Mo4 Ta1 W1 (space group No. 65), -3% equibiaxial strain in (010) | DFT-PBEsol | lowest optical phonon at the zone centre (negative if imaginary): 143.7 cm⁻¹
Ca1 Se2 Zn1 (space group No. 166) | DFT-PBEsol | lowest optical phonon at the zone centre (negative if imaginary): 78.45 cm⁻¹
Mg1 S3 Se1 Zn3 (space group No. 38), -2% equibiaxial strain in (001) | DFT-PBEsol | lowest optical phonon at the zone centre (negative if imaginary): 59.53 cm⁻¹ | mean electronic relative permittivity: 5.872 | long-wavelength refractive index (mean over directions): 2.423
BaHSCl (space group P63mc) | DFT-PBEsol | lowest optical phonon at the zone centre (negative if imaginary): 43.14 cm⁻¹ | mean electronic relative permittivity: 3.479 | long-wavelength refractive index (mean over directions): 1.865 | birefringence (extraordinary less ordinary index): -0.076
Ge4 Sc1 Zr1 (space group No. 216) | DFT-HSE06 | lowest optical phonon at the zone centre (negative if imaginary): -66.05 cm⁻¹
ordered Cs₀.₄Na₀.₆H (space group No. 12) | DFT-r2SCAN | lowest optical phonon at the zone centre (negative if imaginary): 47.70 cm⁻¹ | mean electronic relative permittivity: 3.024 | long-wavelength refractive index (mean over directions): 1.739
GdCo2Ge2 (space group I4/mmm) | MACE-MPA-0 (machine-learned potential) (remark: not the ground state) | lowest optical phonon at the zone centre (negative if imaginary): 89.12 cm⁻¹
Mo1 Nb3 Ru2 (space group No. 65), +0.75% equibiaxial strain in (001) | DFT-PBEsol | lowest optical phonon at the zone centre (negative if imaginary): 117.3 cm⁻¹
In1 O3 Y1 (space group No. 62), +3% equibiaxial strain in (001) | CHGNet 0.3.0+D3(BJ) (machine-learned potential) | lowest optical phonon at the zone centre (negative if imaginary): 82.91 cm⁻¹
Ag1 Cu1 Rb2 Te2 (space group No. 187) | PET-MAD-S 1.6+D3(BJ) (machine-learned potential) | lowest optical phonon at the zone centre (negative if imaginary): 42.17 cm⁻¹ | mean lattice thermal conductivity at 300 K: 0.949 W/(m K) | lattice thermal conductivity across the c axis at 300 K: 1.139 W/(m K) | lattice thermal conductivity along the c axis at 300 K: 0.571 W/(m K) | mean lattice thermal conductivity at 300 K with a single isotope of each element: 0.954 W/(m K)
hexagonal delafossite ScCuO₂, at 5 GPa | DFT-PBEsol | lowest optical phonon at the zone centre (negative if imaginary): 42.45 cm⁻¹ | mean lattice thermal conductivity at 300 K: 12.75 W/(m K) | lattice thermal conductivity across the c axis at 300 K: 12.39 W/(m K) | lattice thermal conductivity along the c axis at 300 K: 13.46 W/(m K) | mean lattice thermal conductivity at 300 K with a single isotope of each element: 12.86 W/(m K)
Hg1 Lu1 O1 S1 (space group No. 67) | DFT-PBEsol | lowest optical phonon at the zone centre (negative if imaginary): -153.8 cm⁻¹
Cu2 Hf1 S3 (space group No. 12) | DFT-r2SCAN | lowest optical phonon at the zone centre (negative if imaginary): -35.90 cm⁻¹
Mn1 Pd1 (space group No. 65) | PET-OMat-S (machine-learned potential) (remark: not the ground state) | lowest optical phonon at the zone centre (negative if imaginary): 66.95 cm⁻¹
Hf1 N2 Sc2 (space group No. 166) | DFT (LDA) | lowest optical phonon at the zone centre (negative if imaginary): 168.5 cm⁻¹
ordered LaCl₁.₅I₁.₅ (space group No. 174) | DFT-PBEsol | lowest optical phonon at the zone centre (negative if imaginary): 64.49 cm⁻¹ | mean electronic relative permittivity: 5.080 | long-wavelength refractive index (mean over directions): 2.254 | birefringence (extraordinary less ordinary index): 0.056